Calculated properties

r²SCAN+D3(BJ) run on Y3Sc2InN6 (space group C2/m) finished: volume = 13.2 Å3/atom